Computed values

Calculations on the reaction N-H* + N-Ta(NMe2)4* → (N)2Ta(NMe2)3* + HNMe2 (later ligand exchange; following N-H* + Ta(NMe2)5 → N-Ta(NMe2)4* + HNMe2; the grafted Ta is bonded to one NH of the surface) on β-Si3N4(0001) with respective NH2 and NH surface densities of 6.0 and 6.0 nm⁻² (calculated in a cell of 1.50 square nanometers) with r²SCAN+rVV10 (remark: not checked against measurements) yield a best-site reaction energy to the separated products of 0.62 eV.

With rev-vdW-DF2//r²SCAN+rVV10, we obtain for the etch step (*Si)SiF3 → *SiF + SiF2(g) (SiF2 leaving; once the site has reacted with 2 HF) on Si(110) with a monolayer of H (one on each outermost Si atom) (computational cell spanning 1.25 nm² in the surface plane) (remark: not checked against measurements; may include the relief of strain in an etched pit) a reaction energy to the adsorbed final state, before desorption of 0.40 eV.